Simulation summary

Calculations on Gd-155 Moessbauer spectrometry of Gd2ZnGa3 [Cm] with r2SCAN yield a mean isomer shift against a source in SmPd3 of 0.51 mm/s.
Calculations on the 155Gd Mössbauer spectrum of Gd3VO7 [C2221] with r2SCAN yield a mean isomer shift against a source in SmPd3 of 0.51 mm/s.
With r2SCAN, we obtain for Gd-155 Moessbauer spectrometry of Gd3O4Cl [Cmcm] a mean isomer shift against a source in SmPd3 of 0.50 mm/s.
Calculations on Gd-155 Moessbauer spectrometry of Gd7YO12 [I212121] with r2SCAN yield a mean isomer shift against a source in SmPd3 of 0.50 mm/s.
Calculations on Gd-155 Moessbauer spectrometry of Gd3IrGa2AlGe2 [Amm2] with r2SCAN yield a mean isomer shift against a source in SmPd3 of 0.43 mm/s.
Calculations on Gd-155 Moessbauer spectrometry of K3Gd3P4S16 [C2/c] with r2SCAN+rVV10 yield a mean isomer shift against a source in SmPd3 of 0.59 mm/s.